At the PBE+D3(BJ) level, a two-dimensional structure of TaWS<sub>4</sub> [#51] (1L) shows an average nearest-neighbour interatomic distance of 2.427 Å, a thickness d from the bottommost to the topmost atom of 3.145 Å, an a-axis length of 3.244 Å and a unit-cell parameter b of 5.631 Å. According to PBE, the (11-20) surface plane of SnGe<sub>2</sub>SeTe<sub>2</sub> [#156] (8.5 Å thin film) has an average nearest-neighbour interatomic distance of 2.741 Å, a separation of the film's two opposite outermost atomic planes of 6.577 Å and a separation of the closest pair of atoms of 2.638 Å. At the LDA level, a (11-20) film of InGaN2 (about 8 Å thick (on the ordered crystal's own axes), with Y for the outermost In) shows an average nearest-neighbour interatomic distance of 1.958 Å, a thickness d from the bottommost to the topmost atom of 7.208 Å and a minimum distance d<sub>min</sub> from a substitution site to any atom in the rest of the slab of 2.149 Å. According to PBE+D3(BJ), a sheet of GeAsSe [Pnna] (3 layers) has an average nearest-neighbour interatomic distance of 2.411 Å, a thickness d from the bottommost to the topmost atom of 15.01 Å and an avg. interlayer spacing of 5.810 Å. According to PBEsol, the (110) surface plane of Pb<sub>2</sub>SSe [#99] (9.2 Å thin film) has an average nearest-neighbour interatomic distance of 2.825 Å, a separation of the film's two opposite outermost atomic planes of 5.956 Å and a separation of the closest pair of atoms of 2.721 Å. According to r²SCAN, the (101) surface of Zr2Rh [I4/mcm] (10.5 Å film) has an average nearest-neighbour interatomic distance of 2.678 Å, a separation of the film's two opposite outermost atomic planes of 9.003 Å and a separation of the closest pair of atoms of 2.589 Å. At the PBEsol level, the (11-20) surface plane of Ga<sub>3</sub>As<sub>2</sub>Sb [#156] (8.2 Å thin film) shows an average nearest-neighbour interatomic distance of 2.484 Å, a separation of the film's two opposite outermost atomic planes of 7.190 Å and a separation of the closest pair of atoms of 2.441 Å. According to PBE, the (11-20) surface plane of HgCd<sub>2</sub>S<sub>2</sub>Se [#156] (8.5 Å thin film) has an average nearest-neighbour interatomic distance of 2.542 Å, a separation of the film's two opposite outermost atomic planes of 7.217 Å and a separation of the closest pair of atoms of 2.494 Å.